Calculated properties

Crystal & Case & Functional & Remark & Atomic spin population (Voronoi partitioning) [electrons] \\
\hline
silicon & $\mathrm{Si_{i}}$ center, charge -1, spin 1/2, about C2v symmetry, nucleus: Si with 4 Si at 2.29 to 2.46 Å, part of the defect and with the most spin, mean of 2 alike & r²SCAN on HSE06 geometries & probably depends on the cell's size; sensitive to the k-mesh & 0.133 \\